Simulation summary

| compound | space group | system | observed | theory | result |
|---|---|---|---|---|---|
| Sc₂ZnSiO₆ | P2₁/c, No. 14 | - | - | PBEsol | unit-cell parameter a 4.940 angstrom; unit-cell parameter b 5.284 angstrom; lattice constant c 8.765 angstrom |
| GaAl₇N₈ | Cmmm, No. 65 | - | - | PBEsol | unit-cell parameter a 5.754 angstrom; unit-cell parameter b 8.139 angstrom; lattice constant c 5.755 angstrom |
| ScRuB | P31m, No. 157 | - | - | PBEsol | unit-cell parameter a 6.409 angstrom; lattice constant c 3.175 angstrom |
| TaVO₅ | Pnma, No. 62 | W substituting for vanadium, 1 out of 4 | - | r2SCAN | unit-cell parameter a 12.03 angstrom; unit-cell parameter b 5.588 angstrom; lattice constant c 7.026 angstrom; avg. dopant–NN distance (4 neighbors) 1.776 angstrom; atomic volume change ΔΩ/Ω0 2.041 % |
| titanium monosilicide (TiSi) | Cmmm, No. 65 | Ge substituting for Si, Ge doping level: 6.25% | - | PBEsol | unit-cell parameter a 3.608 angstrom; unit-cell parameter b 4.163 angstrom; lattice constant c 3.788 angstrom; avg. dopant–NN distance (12 neighbors) 2.756 angstrom; atomic volume change ΔΩ/Ω0 0.695 % |
| RbFe₂Bi₂ | I4/mmm, No. 139 | Sb substituting for Bi, Sb doping level: 10% | - | PBEsol | unit-cell parameter a 3.560 angstrom; lattice constant c 19.13 angstrom; avg. dopant–NN distance (4 neighbors) 2.611 angstrom; atomic volume change ΔΩ/Ω0 -0.511 % |
| TaCo2 | Fd-3m | - | a = 6.72 Å (MgCu2 type (C15)) | PBEsol | unit-cell parameter a 6.640 angstrom |
| HfZr₃N₄ | Cmmm, No. 65 | P substituting for N (next to 2 Hf and 4 Zr), P doping level: 12.5% | - | r2SCAN | unit-cell parameter a 6.619 angstrom; unit-cell parameter b 9.345 angstrom; lattice constant c 3.300 angstrom; avg. dopant–NN distance (6 neighbors) 2.481 angstrom; atomic volume change ΔΩ/Ω0 6.945 % |
| elemental selenium (Se) | P3₁21, No. 152 | - | a = 4.366, c = 4.959 Å (grey hexagonal) | PBE+D3(BJ) | unit-cell parameter a 4.064 angstrom; lattice constant c 5.134 angstrom |
| LiCoAs | P4/nmm | - | - | r2SCAN | unit-cell parameter a 3.708 angstrom; lattice constant c 6.110 angstrom; ρ 5.566 g/cm^3; mean NN distance 2.445 angstrom; minimum nearest-neighbour distance 2.323 angstrom |
| Hf₂ZrSi₃N₈ | P1, No. 1 | - | - | PBEsol | unit-cell parameter a 5.730 angstrom; unit-cell parameter b 5.735 angstrom; lattice constant c 5.752 angstrom |
| NbV₂Si₆ | C222, No. 21 | - | - | PBE | unit-cell parameter a 4.690 angstrom; unit-cell parameter b 8.051 angstrom; lattice constant c 6.457 angstrom; ρ 4.948 g/cm^3; mean NN distance 2.510 angstrom; minimum nearest-neighbour distance 2.473 angstrom |